Simulation summary

Rb2AgInBr3Cl3 (No. 42) / DFT-PBE (remark: doubtful: it includes the strain energy of another functional's geometry) / formation energy referenced to the Fm-3m phases of Rb2AgInBr6 and Rb2AgInCl6: 4.150 meV/atom
Rb2AgInBrCl5 (No. 107) / DFT-PBEsol (remark: doubtful: the cell and its end members may not have kept one structure) / formation energy referenced to the Fm-3m phases of Rb2AgInBr6 and Rb2AgInCl6: 2.745 meV/atom